First-principles data

initially clean α-Al2O3(0001) surface with 2.9 O atoms per nm² each replaced by 2 Br, removal of one surface atom as AlBr3(g), 1.37 nm² cell; RPBE//r²SCAN+rVV10 (remark: not checked against measurements; a rebuilt layer, which a real surface needn't reach; an upper bound); removal energy (at the easiest site found, with any ligands taken from the surface) 4.09 eV
reaction chain-C6* → CCCC* + C2* on Ni-terminated δ-Ni2Si(100) (axes b < a < c), chain-C6: a chain of bare carbon atoms; optB88-vdW//rev-vdW-DF2 (remark: not checked against measurements); reaction energy (each species adsorbed separately) 0.59 eV
rutile GeO2 in P42/mnm, Hf on Ge's site, with the pure elements as reservoirs; HSE06 hybrid DFT (remark: a hybrid suits this metal reservoir poorly; not checked against measurements); formation energy with Fermi level in mid gap -4.60 eV; most stable charge with Fermi level in mid gap 0.00 e; formation energy with Fermi level at valence band top (charge 0) -4.60 eV
gas-phase dissociative ionization e⁻ + MoMeCl3 → MoCl3⁺ + CH3 + 2 e⁻; CCSD(T)//ωB97X-D3(BJ) (remark: not checked against measurements); thermochemical threshold energy at 0 K 11.23 eV
amorphous SiO2 surface with an OH density of 4.1 nm⁻², reaction [C5H15N2Si]* + Ru(tmm)(CO)3 → [C5H15N2Si]Ru(tmm)(CO)2* + CO (Ru(tmm)(CO)3 = tricarbonyl(trimethylenemethane)ruthenium) at a full inhibitor layer of tris(dimethylamino)(methyl)silane (bound by SiMe(NMe2)3 + H* → SiC5H15N2* + C2H7N; 1.4 per nm²), 1.45 nm² cell; HSE06-D3(BJ)//r²SCAN+rVV10 (remark: not checked against measurements; an unconfirmed saddle; one patch of a glass that a learned potential made; the slab has a lower form); transition-state energy (relative to the separated reactants) 1.48 eV; activation barrier (from the adsorbed state) 2.18 eV
structurally rearranged, initially clean (001) face of monoclinic HfO2 that has adsorbed 5.7 HF molecules per square nanometer, 1.05 nm² cell; r²SCAN+rVV10 (remark: a rebuilt layer, which a real surface needn't reach; from a provisional projection); mean ICOHP of the intact back bonds to O before the modification (surface Hf bonded to 1 F of the added atoms) -5.22 eV; mean ICOHP of the intact back bonds to O after the modification (surface Hf bonded to 1 F of the added atoms) -4.74 eV
bare Cu(100), ordered monolayer of the amine C18H39N (R-NH2 → RNH2*, R = octadecyl), 4.51 molecules per nm², 2 per cell; optB88-vdW on rev-vdW-DF2 geometries (remark: not checked against measurements; noisy by about 0.05 eV); work function of the uncoated surface 4.83 eV
amorphous In-Ga-Zn oxide (In:Ga:Zn = 1:1:2), hydroxyl's O at interstitial H (charge -1; with two electrons trapped on metals); r²SCAN ΔSCF (remark: a learned potential made the glass; without the cell's charged background, about 0.2 eV higher per unit of positive charge; some sites may ionize in a larger cell; some sites aren't minima in HSE06; most sites include a lasting rearrangement of the glass; most sites are probably less stable than at charge +1); core-level O 1s binding-energy shift (relative to its element's mean in the defect-free film, mean over 21 sites) 1.13 eV; core-level O 1s binding-energy shift (relative to its element's mean in the defect-free film, lowest of 21 sites) 0.34 eV; core-level O 1s binding-energy shift (relative to its element's mean in the defect-free film, highest of 21 sites) 1.87 eV; core-level O 1s binding-energy shift (relative to its element's mean in the defect-free film, mean over the 4 sites where it's bonded to 1 In, 1 Ga and 1 Zn) 1.16 eV; core-level O 1s binding-energy shift (relative to its element's mean in the defect-free film, mean over the 9 sites where it's bonded to 1 In and 2 Zn) 1.04 eV
PF2 adsorbate on PtSi(011) with Si termination, indexed with axes b < a < c; RPBE//rev-vdW-DF2 (remark: the same calculation in rev-vdW-DF2 missed its lab check); formation energy (against HF(g), PH3(g) and H2(g)) -0.75 eV
Mg replacing Hf in the TiN(001) / a-HfO2 / TiN(001) stack with 5.2 O atoms per nm² in excess, 3.1 Å from the electrode's outer plane at interface 1, in the amorphous HfO2, at a site bonded to 1 N + 7 O, 8.6×10¹³ per cm²; HSE06 hybrid DFT (remark: one site in one model; includes a wider rearrangement of the stack; only its sign was checked against measurements); shift of the electron barrier (positive if the effective work function rises) 0.13 eV
amorphous indium-zinc oxide (1:3 In:Zn), Zn atom (bonded to 4 O; 3.64 Å from the defect) at an O vacancy (charge 0; the missing O was bonded to 1 In and 3 Zn; nearest metals Zn at 1.4 Å, Zn at 1.8 Å, In at 2.0 Å, Zn at 2.5 Å and Zn at 3.1 Å); r2SCAN meta-GGA (remark: not checked against measurements; a learned potential made the glass; the structure isn't a minimum in HSE06; with the core hole its sign may differ); initial-state Zn 1s binding-energy shift (relative to its element's mean in the defect-free film) -0.10 eV; initial-state Zn 1s binding-energy shift (relative to the same atom without the defect) -0.10 eV
gaseous S(O)H2⁺, doublet, cation of: dihydridooxosulfur; ωB97X-D3(BJ); zero-point energy 0.560 eV
gaseous GeH2Cl2, name: dichlorogermane; ωB97M-V//ωB97X-D3(BJ); Ge 4p share of the extra electron's orbital in the relaxed anion 40 %; Cl 3p share of the extra electron's orbital in the relaxed anion 33 %; Ge 4s share of the extra electron's orbital in the relaxed anion 19 %; H 1s share of the extra electron's orbital in the relaxed anion 5 %; root-mean-square radius of the extra electron's orbital in the relaxed anion 2.1 Å
RuAl in Pm-3m, no. 221, Al-site Mg at the (110) generalized stacking fault, at the energy maximum along the [001] slip path,; r2SCAN meta-GGA (remark: not checked against measurements; this method probably overstates the magnetism; the straight path's top, though a path that relaxes sideways is lower); segregation energy (on the site nearest the fault plane, negative if bound) -0.148 eV; segregation energy (on the lowest site near the fault, negative if bound) -0.189 eV
initially clean anatase TiO2(101) after adsorption of 7.8 HCl/nm², 1.16 nm² cell; r²SCAN+rVV10 (remark: from a provisional projection); mean Cl-Ti ICOHP (added Cl bonded to 1 Ti) -4.19 eV; mean Cl-Ti bond order ICOBI (added Cl bonded to 1 Ti) 0.85
CuAl2 in I4/mcm, no. 140, random vacancies on the Cu sublattice, 6.2 per 100 lattice sites, or 19% of the Cu sites; r²SCAN on PBEsol geometries; rough share of the projected density of states at the Fermi level (on Cu) 49 %; rough share of the projected density of states at the Fermi level (on Al) 51 %
single Ta adatom on a free-standing pristine 1H-MoSe2 monolayer, at its deepest site; r²SCAN+rVV10 (remark: a lower state that displaces an atom of the sheet isn't counted); distance from the sheet's mid-plane 0.00 Å; Bader charge of Ta 1.44 e; Hirshfeld moment of Ta 0.14 μB; net spin moment 1 μB; shortest Ta-Se distance 2.50 Å; shortest Ta-Mo distance 2.55 Å
gas-phase dissociative ionization e⁻ + AlCl2(NMe3) → AlCl(NMe3) + Cl⁺ + 2 e⁻; r²SCAN-D4//ωB97X-D3(BJ) (remark: not checked against measurements); thermochemical threshold energy at 0 K 17.11 eV
reaction Ba(OH)(g) + e⁻ → Ba⁺(g) + OH⁻(g) + e⁻; PBE0-D3(BJ)//ωB97X-D3(BJ) (remark: not checked against measurements); thermochemical threshold energy at 0 K 8.08 eV
O interstitial in amorphous Ga-Zn-O (Ga:Zn = 1:2), at a site where it rests at charge 0 as a peroxide ion, with O bonded to Ga at 1.89 Å, Zn at 1.98 Å, and O bonded to Zn at 1.96 Å, Zn at 1.98 Å; HSE06 hybrid DFT (remark: a learned potential made the glass; not checked against measurements, and a related check on crystals missed; a single hole may be bound too weakly; one site in one model); effective correlation energy U -0.30 eV
LaCu2Si2 in I4/mmm, no. 139, r2SCAN structure; r2SCAN meta-GGA; product ρλ of resistivity and mean free path (constant mean free path, along a) 16.4 ×10⁻¹⁶ Ω m²; product ρλ of resistivity and mean free path (constant mean free path, along c) 13.5 ×10⁻¹⁶ Ω m²; product ρλ of resistivity and mean free path (constant mean free path, from the conductivity's mean over directions) 15.3 ×10⁻¹⁶ Ω m²
MoSi2 in I4/mmm, randomly placed interstitial H atoms, 5.8 per 100 lattice sites; r²SCAN on PBEsol geometries; rough share of the projected density of states at the Fermi level (on Mo) 72 %; rough share of the projected density of states at the Fermi level (on Si) 28 %; rough share of the projected density of states at the Fermi level (on H) 0.0 %
ZrSi2 in Cmcm, (011) surface, outer planes as cut: Si2/Zr/Si/Si at depths of 0.0/0.5/0.7/1.1 Å, axes: 3.7 × 14.8 × 3.7 Å; RPBE//rev-vdW-DF2 (remark: not checked against measurements; the surface reconstructs far from this termination); surface energy (at mid-range chemical potentials) 1.36 J/m²
wurtzite GaN, oxygen–fluorine complex (O_N–F_i), charge +1, spin 1/2, about C1 symmetry, nucleus: N with 3 Ga at 1.89 to 1.95 Å, with the most spin; r²SCAN on HSE06 geometries (remark: this charge is never the stable one); quadrupole coupling eQVzz/h of ¹⁴N 3.90 MHz; net spin on the atom (in its Voronoi cell) 0.796 electrons
cyclo[CH2CH2CH2CH2CH]* → cyclo[CH2CH2CH2CHCH]* + H* on Ru/Si-terminated CsCl-type RuSi(110); rev-vdW-DF2; C-H distance in the transition state (breaking bond) 1.57 Å; magnitude of the transition state's imaginary frequency (rigid slab) 743 cm-1; net Bader charge on the adsorbate in the transition state -0.11 e; zero-point correction to the forward barrier -0.14 eV
amorphous Ga-Zn oxide (Ga:Zn = 1:1), O atom (bonded to 3 Ga; 3.14 Å from the defect) at an O vacancy (charge +2; the missing O was bonded to 2 Ga and 1 Zn; nearest metals Zn at 2.7 Å, Ga at 2.7 Å, Ga at 3.1 Å, Zn at 3.7 Å and Ga at 3.8 Å); r2SCAN meta-GGA (remark: such values missed their lab check; a learned potential made the glass); quadrupole coupling C_Q of ¹⁷O 3.73 MHz; field-gradient asymmetry η 0.48
a regular O atom near the interface of amorphous SiO2 on amorphous InGaZnO4 (model 2), 3.4 Å into the amorphous InGaZnO4 from interface 2, total charge +1, reaction: O-H → H on another O, sought towards the channel's middle; HSE06 hybrid DFT (remark: one path at one site in one model; an end point may not be fully relaxed; not checked against measurements); forward barrier 0.51 eV
4H-SiC (P63mc) with As on 2.78% of the Si sites (1.3×10²¹ cm⁻³), periodic array of neutral dopants, site beside 4 C (quasi-cubic), at the undoped r2SCAN lattice, site symmetry 3m, no spin-orbit coupling; HSE06 on r²SCAN geometries (remark: not checked against measurements; another form is close in energy, and other methods may prefer it); Fermi level above the conduction band edge (undoped host with as many electrons in jellium) 0.384 eV
c-Si, germanium–silicon complex (Ge_Si–Si_i), charge +2, C2v symmetry; HSE06 at r²SCAN's lattice; mean distance from Si to 4 Si neighbours (for the defect's Si, 64-site cell, one k-point) 2.467 Å
gaseous GeHMe2⁻, singlet, anion of: hydridodimethylgermanium; ωB97X-D3(BJ); Hirshfeld charge on the Ge atom -0.24 e; Hirshfeld charge on the lone H on the central Ge -0.17 e; Hirshfeld charge on each methyl ligand -0.29 e
Os4Al13 in C2/m, no. 12, r2SCAN structure, axes b < c < a; DFT (PBEsol); mean Fermi velocity 4.68 ×10⁵ m/s
SiO2 on Si0.75Ge0.25(110) coherently strained to Si, Si dangling bond (backed by three Si, a centre of the Pb family) near the interface, 1.0 Å into the Si0.75Ge0.25 from interface 1; HSE06 hybrid DFT (remark: one site in one model); net spin moment (charge state 0) 1 μB; length of the Si atom's shortest bond, to Si (charge state 0) 2.324 Å; intrinsic atomic orbital (IAO) charge of the Si atom (charge state 0) -0.10 e; largest Hirshfeld spin of one atom, on Si (charge state 0) 0.57 μB